With HSE06, we obtain for the (001) surface of Mo4AlS8 (I-4m2) (4.8 Å film) a net moment of 0.08 μB per atom.

With HSE06, we obtain for BaCaFeN2 (C2/m) (remark: not the ground state) a net moment of 0.60 μB per atom.

With HSE06, we obtain for the (11-20) surface of SrRuNiO6 (P312) (7.5 Å film) (remark: doubtful) a net moment of 0.22 μB per atom.

With LDA, we obtain for the Fe2SnU2(100) surface (P4/mbm) (film thickness 3.6 Å) a net moment of 0.62 μB per atom.

Calculations on MnCu3Al4 (P4/mmm) with LDA (remark: doubtful: the run may have ended in a false, metastable or unconverged electronic or spin state) yield a net moment of 0.00 μB per atom.

Calculations on the BaCoMnP2(100) surface (I-4m2) (film thickness 7.6 Å) with PBEsol yield a net moment of 0.41 μB per atom.

Calculations on a (110)-oriented film of AlFeHfRh (thickness: approx. 9 Å) with HSE12 yield a net moment of 0.27 μB per atom.

With LDA, we obtain for Fe4PdPtB4 (P4/m) a net moment of 0.76 μB per atom.

Calculations on the (010) surface of CoNiAl3 (Imm2) (5.5 Å film) with PBEsol yield a net moment of 0.15 μB per atom.

With SOGGA, we obtain for the Co2IrPt(11-20) surface (R-3m) (film thickness 7.9 Å) a net moment of 1.14 μB per atom.

Calculations on the (001) surface of Ni8Sb (I4/mmm) (5.4 Å film) with MVS yield a net moment of 0.52 μB per atom.

Calculations on the Fe4NiPt4(100) surface (I4/mmm) (film thickness 16.1 Å) with BEEF-vdW yield a net moment of 1.52 μB per atom.